| formula | symmetry | system | theory | DOS within ~0.4 eV of EF [states/eV per atom] | strain energy [meV per atom] | mean in-plane stress (negative in compression) [GPa] |
|---|---|---|---|---|---|---|
| monoclinic copper indium aluminum oxide CuIn2Al3O8 | Cm | -1.5% biaxial strain in the (001) plane | DFT-LDA | 0.102 | 4.264 | -4.031 |